PET-MAD-S 1.6 (machine-learned potential) predicts that Cd5STe3Se (Cm) has a formation enthalpy of -0.51 eV per atom.

PBEsol+D3(BJ) predicts that Ga<sub>2</sub>AsBi (I-42d) has a bulk elastic modulus of 60 GPa.

GGA-PBEsol gives a Ni<sub>Ag</sub> center (site 1 of 2) in 4H-metallic silver (P6<sub>3</sub>/mmc) (on 1 of 36 sublattice sites) a near-Fermi-level density of states (DOS, window half-width ≈ 0.4 eV) of 0.299 states/eV per atom.

TASK predicts that In<sub>2</sub>GaPSb<sub>2</sub>(11-20) (P3m1) (8.7 Å thick film) has an IP of 4.88 eV.

PBEsol+DMFT predicts that Fe<sub>5</sub>Co<sub>3</sub>Pd<sub>2</sub> (C2/m) has a largest screened d-shell local moment in the paramagnetic phase of 2.590 μB and a largest equal-time local magnetic moment of any d shell of 2.792 μB.

LDA gives Ta<sub>2</sub>TiPt<sub>2</sub>Se<sub>10</sub> (Cm) a near-Fermi-level density of states (DOS, window half-width ≈ 0.4 eV) of 0.367 states/eV per atom.

PBEsol+DMFT predicts that Heusler TaCo<sub>2</sub>Al(110) (4.2 Å thick film) has a calculated E<sub>g</sub> of 0.00 eV.

HSE06 predicts that a neutral Va<sub>Te</sub> center (site 2 of 2) in ordered GeSe<sub>0.25</sub>Te<sub>0.75</sub> (Pm) (32-atom supercell, referenced to the pure elements) (remark: doubtful: it includes the strain energy of another functional's geometry) has a formation enthalpy of 2.00 eV.

HSEsol predicts that ordered Cd<sub>0.5</sub>Mg<sub>0.375</sub>Zn<sub>0.125</sub>O (P1) has a calculated E<sub>g</sub> of 2.12 eV.

r2SCAN+SOC predicts that Ca<sub>2</sub>YAg(110) (P4mm) (10.3 Å thick film) has a near-Fermi-level density of states (DOS, window half-width ≈ 0.2 eV) of 1.063 states/eV per atom.

GGA-PBEsol predicts that LaPtNi<sub>4</sub> (Cmmm) has a total magnetic moment per atom of 0.11 μ_B/atom.

GGA-PBEsol gives the (010) surface of KAuSe (Cmcm) (12.2 Å film) a surface energy per unit area of 0.20 J/m².

LDA predicts that Rb<sub>3</sub>TaS<sub>2</sub>Se<sub>2</sub> (Fmm2) has a m<sub>e</sub>* of 0.99 m0.

HSE03 predicts that an As<sub>Si</sub> center in Mg<sub>2</sub>LaSi<sub>2</sub> (I4/mmm) (doped with 4.17% arsenic) has a near-Fermi-level density of states (DOS, window half-width ≈ 0.4 eV) of 0.360 states/eV per atom.

r²SCAN gives Ba2Ga3Al4Ge (P-4m2) a volume of 22.8 Å3/atom.

MS-PBEl gives V<sub>3</sub>Al(110) (Fm-3m) (6.4 Å thick film) (remark: doubtful: it includes the strain energy of another functional's geometry) a surface energy per unit area of 2.46 J/m².

LDA gives CsHgFCl<sub>2</sub>(010) (P2<sub>1</sub>/m) (6.7 Å thick film) (remark: doubtful: the cells may differ in a second way, such as a distortion that only some of them made, so their differences needn't come from the stated change) a calculated lowest direct band-gap energy E<sub>dir</sub> of 3.020 eV.

SCAN gives a Ta<sub>Mg</sub> center in magnesium tetraboride (Pnma) (on 1 of 8 sublattice sites) a net spin magnetisation per cell of 0.926 μB and a maximum atom-resolved spin moment of 0.445 μB.

PET-OMAD-S (machine-learned potential) predicts that Cu<sub>2</sub>HgSiTe<sub>3</sub>S (Cm) has a bulk elastic modulus of 57 GPa.

r²SCAN gives Co4Ga3Sn (R-3m) a near-Fermi-level density of states (DOS, window half-width ≈ 0.4 eV) of 0.412 states/eV per atom, a degree of spin polarisation around E<sub>F</sub> of 8.07 % and a maximum atom-resolved spin moment of 0.837 μB.

GGA-PBEsol predicts that Ru<sub>2</sub>Cu<sub>7</sub>Al<sub>3</sub> (P3m1) has an elastic stiffness coefficient c<sub>33</sub> of 311.5 GPa, an elastic stiffness coefficient c<sub>44</sub> of 26.99 GPa and a Poisson's ratio (Voigt–Reuss–Hill average) of 0.387.

GGA-PBEsol predicts that L12 titanium trialuminide(111) (11.4 Å thick film) has a work function φ of 4.48 eV.

r²SCAN gives Ba<sub>2</sub>SrIn<sub>2</sub>P<sub>4</sub> (C2/m) a formation enthalpy of -0.99 eV per atom.

HSE06 gives ordered PbSe<sub>0.375</sub>Te<sub>0.625</sub> (P2/m) a strong-absorption edge at α = 10 × 10⁴ cm⁻¹ of 1.666 eV, a reflectivity at 589 nm of 58.28 %, a 589 nm refractive index of 6.667, an extinction coefficient κ (λ = 589 nm) of 2.267, a 193 nm refractive index of 1.037 and an extinction coefficient κ (λ = 193 nm) of 1.248.